First-principles data

monoclinic thallium pentasulfide (space group #12) (in the unit cell of Tl₂Se₅) was studied in DFT-PBEsol, where its theoretical smallest valence-to-conduction band gap at the same k-point equals 0.818 eV.